DFT results

B2 LuIr by HSE06+D3 -> Ir spin moment 0.00 μB
cubic perovskite BaIrO3 by B3LYP -> Ir spin moment 0.43 μB